Simulation summary

r2SCAN predicts that a Sn atom occupying a Mg lattice site in MgO (space group Fm-3m) (electrically neutral) has a tin–oxygen distance for the 6 closest oxygen neighbors of 2.30 Å and a k_stretch(Sn–O) for the 6 nearest O atoms of 3.4 eV/Å².
r2SCAN predicts that a Sn atom occupying a Zr lattice site in monoclinic ZrO2 (electrically neutral) has a shortest Sn–O interatomic distance of 2.04 Å, a Sn–O stretching force constant for the nearest O atom of 8.5 eV/Å², a 2nd shortest Sn-O interatomic distance around Sn of 2.06 Å, a k_stretch(Sn–O) for the 2nd closest O atom to Sn of 7.4 eV/Å², a Sn–O distance (3rd nearest O atom) of 2.11 Å and a k_stretch(Sn–O) for the 3rd nearest O of 5.1 eV/Å².